Calculated properties

## C15b MgYNi4
PBEsol+DMFT results
largest local d moment surviving at long times in the paramagnet: 0.105 μB
maximum instantaneous local moment of a d shell: 0.993 μB
quasiparticle mass enhancement: 1.532

## FeBi2O6 in Pnnm, at 10 GPa
PBEsol+DMFT results
largest local d moment surviving at long times in the paramagnet: 2.268 μB
maximum instantaneous local moment of a d shell: 2.651 μB

## MgHfNi4 in F-43m, cubic, (001)-plane biaxial strain: -3.6%
PBEsol+DMFT results
largest local d moment surviving at long times in the paramagnet: 0.066 μB
maximum instantaneous local moment of a d shell: 0.999 μB
quasiparticle mass enhancement: 1.334

## MoSe3 in P6_322, hexagonal
PBEsol+DMFT results
largest local d moment surviving at long times in the paramagnet: 0.152 μB
maximum instantaneous local moment of a d shell: 1.806 μB

## VPt3S3Se5 in P3m1
PBEsol+DMFT results
largest local d moment surviving at long times in the paramagnet: 1.319 μB
maximum instantaneous local moment of a d shell: 2.135 μB
quasiparticle mass enhancement: 2.151

## VPtS2Se2 in Pm, monoclinic
PBEsol+DMFT results
largest local d moment surviving at long times in the paramagnet: 1.018 μB
maximum instantaneous local moment of a d shell: 2.027 μB
quasiparticle mass enhancement: 1.804

## MgMnRu2 in R-3m, rhombohedral
PBEsol+DMFT results
largest local d moment surviving at long times in the paramagnet: 2.703 μB
maximum instantaneous local moment of a d shell: 3.091 μB

## CrAg2 in Cmcm, orthorhombic
PBEsol+DMFT results
remark: not the ground state
largest local d moment surviving at long times in the paramagnet: 4.616 μB
maximum instantaneous local moment of a d shell: 4.661 μB

## Co3Cu in Pmmn, orthorhombic
PBEsol+DMFT results
largest local d moment surviving at long times in the paramagnet: 0.949 μB
maximum instantaneous local moment of a d shell: 1.635 μB
quasiparticle mass enhancement: 2.596

## V2Pd3Pt3 in Fmmm
PBEsol+DMFT results
largest local d moment surviving at long times in the paramagnet: 1.402 μB
maximum instantaneous local moment of a d shell: 2.253 μB
quasiparticle mass enhancement: 2.166

## NiV2O6 in Cmmm, orthorhombic
PBEsol+DMFT results
largest local d moment surviving at long times in the paramagnet: 1.695 μB
maximum instantaneous local moment of a d shell: 1.792 μB

## KIn2TiCl6 in R3, -1% uniaxial strain along [1-100]
PBEsol+DMFT results
largest local d moment surviving at long times in the paramagnet: 0.997 μB
maximum instantaneous local moment of a d shell: 1.392 μB

## MnCo3Fe2Ni2 in P-4m2, tetragonal
PBEsol+DMFT results
remark: not the ground state
largest local d moment surviving at long times in the paramagnet: 2.428 μB
maximum instantaneous local moment of a d shell: 2.968 μB

## Pd2PtZn2O8 in C2/m, monoclinic
PBEsol+DMFT results
largest local d moment surviving at long times in the paramagnet: 0.054 μB
maximum instantaneous local moment of a d shell: 1.108 μB

## Mo4N3 in I4/mmm, tetragonal, in the unit cell of Ti4N3
PBEsol+DMFT results
largest local d moment surviving at long times in the paramagnet: 0.200 μB
maximum instantaneous local moment of a d shell: 1.726 μB
quasiparticle mass enhancement: 1.188

## Cu2FeSiSe4 in Pmn21
PBEsol+DMFT results
remark: not the ground state
largest local d moment surviving at long times in the paramagnet: 3.781 μB
maximum instantaneous local moment of a d shell: 3.824 μB

## Mn4CuPdNi2 in Cmmm, at 10 GPa
PBEsol+DMFT results
largest local d moment surviving at long times in the paramagnet: 2.651 μB
maximum instantaneous local moment of a d shell: 3.075 μB

## MnCu4Hg5 in P4/mmm, +2.4% biaxial strain in the (001) plane, other dimensions held
PBEsol+DMFT results
largest local d moment surviving at long times in the paramagnet: 3.715 μB
maximum instantaneous local moment of a d shell: 3.792 μB

## Ta5MoSi8 in Amm2, orthorhombic
PBEsol+DMFT results
largest local d moment surviving at long times in the paramagnet: 0.074 μB
maximum instantaneous local moment of a d shell: 1.717 μB
quasiparticle mass enhancement: 1.013

## MgMnCu4Cd2 in P4/mmm, tetragonal
PBEsol+DMFT results
largest local d moment surviving at long times in the paramagnet: 3.523 μB
maximum instantaneous local moment of a d shell: 3.639 μB

## NiCoGe in I4mm, tetragonal
PBEsol+DMFT results
largest local d moment surviving at long times in the paramagnet: 0.362 μB
maximum instantaneous local moment of a d shell: 1.426 μB
quasiparticle mass enhancement: 1.572

## AlCoAg14 in Cmmm, orthorhombic
PBEsol+DMFT results
largest local d moment surviving at long times in the paramagnet: 1.858 μB
maximum instantaneous local moment of a d shell: 1.942 μB

## TiBr2Cl in Amm2, orthorhombic, (100)-plane biaxial strain: +1%
PBEsol+DMFT results
largest local d moment surviving at long times in the paramagnet: 0.537 μB
maximum instantaneous local moment of a d shell: 1.437 μB
quasiparticle mass enhancement: 1.652

## Ni3Au in P6_3/mmc, hexagonal
PBEsol+DMFT results
largest local d moment surviving at long times in the paramagnet: 0.417 μB
maximum instantaneous local moment of a d shell: 1.032 μB
quasiparticle mass enhancement: 2.786

## CrPd3 in I4/mmm, tetragonal, P = 2.5 GPa
PBEsol+DMFT results
largest local d moment surviving at long times in the paramagnet: 4.214 μB
maximum instantaneous local moment of a d shell: 4.322 μB

## Ba2VO3H in Immm, orthorhombic
PBEsol+DMFT results
largest local d moment surviving at long times in the paramagnet: 1.970 μB
maximum instantaneous local moment of a d shell: 2.215 μB

## CuGa4MnSe8 in R3m, +4.5% biaxial strain in the (0001) plane, other dimensions held
PBEsol+DMFT results
largest local d moment surviving at long times in the paramagnet: 3.949 μB
maximum instantaneous local moment of a d shell: 4.067 μB

## Y3Ni3Zn2N2 in R-3m, rhombohedral
PBEsol+DMFT results
largest local d moment surviving at long times in the paramagnet: 0.073 μB
maximum instantaneous local moment of a d shell: 1.011 μB
quasiparticle mass enhancement: 1.196

## MnFe2Co4Pt2 in P3m1
PBEsol+DMFT results
largest local d moment surviving at long times in the paramagnet: 2.691 μB
maximum instantaneous local moment of a d shell: 3.112 μB

## Co4GeSi in P4/mmm, on the lattice of Pt4GeSi
PBEsol+DMFT results
largest local d moment surviving at long times in the paramagnet: 0.811 μB
maximum instantaneous local moment of a d shell: 1.603 μB
quasiparticle mass enhancement: 2.658

## CaIrCoSi2 in F222, orthorhombic, F222 ordered phase
PBEsol+DMFT results
largest local d moment surviving at long times in the paramagnet: 0.097 μB
maximum instantaneous local moment of a d shell: 1.353 μB
quasiparticle mass enhancement: 1.136

## SrMn2F6 in P-31m
PBEsol+DMFT results
largest local d moment surviving at long times in the paramagnet: 4.916 μB
maximum instantaneous local moment of a d shell: 4.925 μB